Compound  System  Theory  Remark  Result
free-standing (01-11) film of 6 cation layers cut from hexagonal (P-3m1) La2O3  planes indexed in a 3.9 × 3.9 × 6.1 Å lattice, (2×1) surface mesh, loading of 3 HCl/55 Å² on each face  one-shot HSE06 on r2SCAN+rVV10 orbitals and geometries  not checked against measurements; sensitive to the arrangement of H; the k-mesh can miss a band edge  depth of the bulk conduction band minimum below the higher of the two surface vacuum levels 2.73 eV; Eea relative to the bulk conduction-band edge (face with the lower vacuum energy) 2.68 eV
surface-bound Rh(c-C(CHCH₃)CHCHCHCH) on Rh (211)  -  RPBE//rev-vdW-DF2  the same calculation in rev-vdW-DF2 missed its lab check  formation energy E_f with respect to solid rhodium and gaseous CH₄ and H₂ 7.37 eV
surface reaction CH₂OH_ads → CHOH_ads + H_ads on NiSi(111), Ni/Si termination  -  r2SCAN+rVV10//rev-vdW-DF2  not checked against measurements  reaction energy with each species adsorbed separately -0.09 eV
dissociative electron attachment to gas-phase SbF₂Cl yielding SbF₂⁻ + Cl  -  PBE0-D3(BJ)//ωB97X-D3(BJ)  not checked against measurements  minimum energy thermochemically required for the reaction at 0 K 2.27 eV
decomposition of adsorbed MoO₂(CH₃)Br to adsorbed MoO₂Br and adsorbed CH₃ on the Mo(321) surface  -  r2SCAN+rVV10//rev-vdW-DF2  this method puts whole depositions too far uphill  reaction energy with each species adsorbed separately -0.73 eV
gas-phase ion-pair formation e⁻ + AlHMeCl → AlHCl⁺ + CH3⁻ + e⁻  -  r2SCAN-D4//ωB97X-D3(BJ)  not checked against measurements  minimum energy thermochemically required for the reaction at 0 K 10.96 eV
product complex that precedes separation into Al(CH₃O)(CH₃)₂ and Si(CH₃)(OSiH₃)₃ in the vapor-phase Al(CH₃)₃ + Si(OCH₃)(OSiH₃)₃ reaction  singlet; second reactant: a molecular model of a methoxy group; surface modeled: silica  ωB97M-V//ωB97X-D3(BJ)  not checked against measurements  enthalpy relative to the separated reactants at 298 K -120.7 kJ/mol
SiO2 on Si3N4 (model 2)  O atom (bonded to 2 Si at 1.61 Å with an angle of 152°; 5.7 Å into the amorphous SiO2 from the interface) in a stack  r2SCAN ΔSCF on HSE06 geometries  atoms' shifts narrowly missed their lab check; one small model of the interface  oxygen 1s binding energy minus its average over the interior of the amorphous SiO₂ layer -0.12 eV
the gas-phase dissociation MoO2F⁻ → MoOF⁻ + O  -  ωB97M-V//ωB97X-D3(BJ)  not checked against measurements  energy change on dissociation at 0 K 7.05 eV
amorphous HfO₂ film surface with an areal OH density of 6.7/nm²  reaction [C2H5O]* + HfCp(NMe2)3 → NMe2* + [C2H5O]Hf(C5H5)(NMe2)2 (HfCp(NMe2)3 = (cyclopentadienyl)tris(dimethylamido)hafnium) at a full inhibitor layer of ethanol (bound by EtOH + OH* → C2H5O* + H2O; 5.9 per nm²), supercell area of 1.19 nm²  optB88-vdW//r2SCAN+rVV10  not checked against measurements; in the adsorbed product the ligand only bridges to the surface; one patch of a glass that a learned potential made  reaction energy to the adsorbed products, relative to the separated reactants 1.68 eV
bare C54-TiSi₂(001) vs. a-SiO₂ (4.1 OH/nm²)  initial uptake of MoCl5 after the inhibitor acetylacetone (enol) (100 Pa; a layer with a one-molecule gap in each cell wherever it stays), gas-phase precursor at a pressure of 10 Pa  transition-state theory on optB88-vdW//r2SCAN+rVV10 (no better than guessing on published processes)  r2SCAN+rVV10 missed its lab check on sticking probabilities; first steps on ideal surfaces, not a film's selectivity; one patch of a glass that a learned potential made; the slab has a lower form; this approach missed its lab check on selectivity; uptake on SiO2 may be too low; uptake on TiSi2(001) may be too high  log₁₀(r(TiSi₂(001))/r(SiO₂)), T = 250 °C 0.0; log₁₀(r(TiSi₂(001))/r(SiO₂)), T = 400 °C 0.4; log₁₀(r(TiSi₂(001))/r(SiO₂)), T = 550 °C 1.0
the reaction CHCHCCHO* → CHCHCCO* + H* on Cu(111)  -  optB88-vdW//rev-vdW-DF2  not checked against measurements  reaction energy with each species adsorbed separately 0.40 eV